Computed values

| Compound | Space group | System | Functional | Nearest-neighbor Li-S distance (charge state +1) [Å] | Displacement of Li from the lattice site in charge state +1 [Å] | Nearest-neighbor Li-S distance (charge state -1) [Å] | Displacement of Li from the lattice site in charge state -1 [Å] |
|---|---|---|---|---|---|---|---|
| Zn4SeS3 | P-43m | Li on Zn's site, an ordered alloy | DD-RSH-CAM | 2.22 | 0.52 | 2.34 | 0.06 |